manganous carbonate (space group P2/c), 300 K by r2SCAN+U -> median MFP of heat-carrying phonons 12 nm, median group speed of heat-conducting phonon modes 3.1 km s⁻¹, median lifetime of heat-carrying phonons 3.4 ps
TiMn₃O₈ (space group P6₃mc), 300 K by r2SCAN+U -> median MFP of heat-carrying phonons 120 nm, median group speed of heat-conducting phonon modes 4.0 km s⁻¹, median lifetime of heat-carrying phonons 25 ps
Cs2SrCd2Te4 (space group C2/m), at 300 K by r2SCAN+rVV10 -> median MFP of heat-carrying phonons 15 nm, median group speed of heat-conducting phonon modes 1.3 km s⁻¹, median lifetime of heat-carrying phonons 12 ps
MnNiCa₂O₆ (space group P312), 300 K by r2SCAN+U -> median MFP of heat-carrying phonons 49 nm, median group speed of heat-conducting phonon modes 4.8 km s⁻¹, median lifetime of heat-carrying phonons 7.9 ps
Ag2Cr2SnS6 (space group C2/m), at 600 K by r2SCAN -> median MFP of heat-carrying phonons 12 nm, median group speed of heat-conducting phonon modes 2.7 km s⁻¹, median lifetime of heat-carrying phonons 4.6 ps
ordered Ba₀.₅Sr₀.₂₅Ca₀.₂₅Te (space group P2/m), 600 K by r2SCAN+rVV10 -> median MFP of heat-carrying phonons 14 nm, median group speed of heat-conducting phonon modes 1.6 km s⁻¹, median lifetime of heat-carrying phonons 7.8 ps
Lu₄Ba₃O₉ (space group R3), 300 K by r2SCAN -> median MFP of heat-carrying phonons 9.1 nm, median group speed of heat-conducting phonon modes 2.1 km s⁻¹, median lifetime of heat-carrying phonons 3.3 ps
In₂BaTe₂Se₂ (space group Cccm), 300 K by r2SCAN+rVV10 -> median MFP of heat-carrying phonons 26 nm, median group speed of heat-conducting phonon modes 1.5 km s⁻¹, median lifetime of heat-carrying phonons 18 ps
CdI2-type palladium ditelluride, 300 K by r2SCAN+rVV10 -> median MFP of heat-carrying phonons 23 nm, median group speed of heat-conducting phonon modes 1.7 km s⁻¹, median lifetime of heat-carrying phonons 12 ps
ZnCaPF (space group P4/nmm), 300 K by r2SCAN -> median MFP of heat-carrying phonons 19 nm, median group speed of heat-conducting phonon modes 2.6 km s⁻¹, median lifetime of heat-carrying phonons 7.5 ps
CuVO3F (space group P-1), at 300 K by r2SCAN -> median MFP of heat-carrying phonons 17 nm, median group speed of heat-conducting phonon modes 3.3 km s⁻¹, median lifetime of heat-carrying phonons 4.9 ps
VTaO₄ (space group P2₁/c), 300 K by r2SCAN+U -> median MFP of heat-carrying phonons 23 nm, median group speed of heat-conducting phonon modes 3.2 km s⁻¹, median lifetime of heat-carrying phonons 6.5 ps